* a-In–Ga–Zn–O with cation ratio In:Ga:Zn = 1:3:2, O atom (bonded to 2 Ga and 1 Zn; 2.79 Å from the defect) at interstitial H (charge -1; as H on metal; nearest metals Zn at 1.7 Å, Zn at 2.1 Å, Ga at 2.5 Å, In at 3.2 Å and Zn at 3.4 Å): LAK on r2SCAN geometries (remark: such values missed their lab check; a learned potential made the glass; usually not the lowest form at this charge) ¹⁷O QCC (C_Q) -3.66 MHz
* low-density non-crystalline InGaZnO4 (mass density 4.75 g/cm³), O atom (bonded to 2 In and 1 Ga at 1.81 to 2.12 Å), defect-free, quenched sample 8: r2SCAN with semicore states (remark: such values missed their lab check; a learned potential made the glass) ¹⁷O QCC (C_Q) 4.69 MHz
* a-In–Ga–Zn–O with cation ratio In:Ga:Zn = 4:2:3, O atom (bonded to 3 In; 3.31 Å from the defect) at interstitial H (charge -1; as H on metal; nearest metals Zn at 1.7 Å, Zn at 1.8 Å, In at 2.4 Å, In at 3.2 Å and Ga at 3.2 Å): HSE06 on r2SCAN geometries (remark: such values missed their lab check; a learned potential made the glass; usually not the lowest form at this charge; includes a lasting rearrangement of the glass) ¹⁷O QCC (C_Q) 5.90 MHz
* a-In–Ga–Zn–O with cation ratio In:Ga:Zn = 1:2:1, O atom (bonded to 1 In and 2 Ga; 2.85 Å from the defect) at interstitial H (charge -1; as H on metal; nearest metals Zn at 1.8 Å, In at 1.9 Å, Zn at 2.8 Å, Ga at 3.0 Å and Zn at 3.2 Å): r²SCAN (remark: such values missed their lab check; a learned potential made the glass; usually not the lowest form at this charge; includes a lasting rearrangement of the glass) ¹⁷O QCC (C_Q) 5.26 MHz, EFG asymmetry parameter η 0.72